Simulation summary

[MACE-MPA-0 (machine-learned potential)] monoclinic ordered Hf0.5Zr0.5O2 (space group Pc): V/N = 12 Å3/atom
[r2SCAN+rVV10] monoclinic BiSbSeTe2 (space group P21/m), free-standing 2D crystal, 1L: electron affinity (EA) = 4.4 eV
[DFT-PBE] WGeSi, (100)-oriented slab, thickness ≈ 8 Å, Ti substituted for the outermost Ge: E_vac − E_F = 4.2 eV
[DFT-PBEsol] rhombohedral Ca3SiO5 (space group R3m), As_O (site 1 of 9), 1 of 15 replaced: a-axis length = 7.214 Å, unit-cell edge length c = 25.97 Å, average nearest-neighbor distance at the doped site = 2.221 Å, relative change in mean atomic volume = 7.280 %